First-principles data

1. Hf<sub>2</sub>ZrSe<sub>6</sub> in C2/m: r2SCAN+rVV10 shifted to the HSE06 gap theoretical onset energy in excess of the band gap E<sub>g</sub> 0.98 eV, energy at which direct absorption first reaches 10 per micrometre 2.12 eV, optical absorption coefficient for vertical transitions at a wavelength of 589 nm 9.0 per μm, ideal solar conversion efficiency of a 0.5 micron thick PV cell without phonon-assisted absorption 13.8 %
2. HfFe4Ag in F-43m: DFT (r2SCAN) main component V<sub>zz</sub> of the EFG tensor at Hf 0.00 ×10²¹ V/m², main component V<sub>zz</sub> of the EFG tensor at Fe -6.83 ×10²¹ V/m², EFG asymmetry (Fe) 0.00, main component V<sub>zz</sub> of the EFG tensor at Ag 0.00 ×10²¹ V/m²
3. LaNiRhGaP in P4/nmm: DFT (r2SCAN) (ρλ)_max (worst transport axis) 22.8 ×10⁻¹⁶ Ω m²
4. Sr<sub>3</sub>LaFe<sub>4</sub>O<sub>12</sub> in Im-3m: hybrid DFT (HSE06) theoretical band gap E<sub>g</sub> 0.00 eV
5. VMnB<sub>3</sub> in Cmcm: DFT (r2SCAN) Bader partial charge averaged over V sites 1.32 e, Bader partial charge averaged over Mn sites 0.70 e, Bader partial charge averaged over B sites -0.67 e
6. La3RhPdPtSn3 in P-6: DFT (r2SCAN) Im ε<sub>inter</sub> at ħω = 0.5 eV 17, Im ε<sub>inter</sub> at ħω = 0.75 eV 12, Im ε<sub>inter</sub> at ħω = 1 eV 21, Im ε<sub>inter</sub> at ħω = 1.25 eV 23, Im ε<sub>inter</sub> at ħω = 1.5 eV 30, Im ε<sub>inter</sub> at ħω = 2 eV 20
7. Nb<sub>2</sub>V<sub>4</sub>W<sub>5</sub> in P-1: DFT (r2SCAN) (ρλ)_max (worst transport axis) 10.2 ×10⁻¹⁶ Ω m²
8. CaRhBi in Pnma: DFT (r2SCAN) position of the reflectivity dip 590 nm, R at the reflectance dip 34 %
9. Ba<sub>2</sub>ZnSn<sub>3</sub> in Pmm2: DFT (r2SCAN) avg. Im ε<sub>inter</sub> for λ from 800 to 2500 nm 17
10. Ca<sub>3</sub>Zn<sub>2</sub>Ge<sub>4</sub> in C2/m: DFT (r2SCAN) reflectivity for light of wavelength 450 nm 55 %, reflectivity for light of wavelength 550 nm 46 %, reflectivity for light of wavelength 633 nm 47 %, reflectivity for light of wavelength 650 nm 47 %
11. Mg<sub>2</sub>NiSn<sub>2</sub> in C2/m: DFT (r2SCAN) Im ε<sub>inter</sub> at ħω = 3 eV 18, Im ε<sub>inter</sub> at ħω = 5 eV 6.1
12. sodium orthoplumbate (Na<sub>4</sub>PbO<sub>4</sub>) in P-1: DFT (r2SCAN) pressure derivative of the band gap 9.6 meV/GPa, theoretical derivative of the band gap with respect to ln V -0.47 eV, theoretical V(∂E<sub>g</sub>^dir/∂V) -0.47 eV, bulk modulus 49.6 GPa